First-principles data

1. 180-degree domain wall lying in the (110) plane of tetragonal BaTiO3, both lattice directions normal to the polar axis strained by -0.5%: r2SCAN meta-GGA (remark: not checked against measurements; the domains themselves are metastable) σDW 18.4 mJ/m²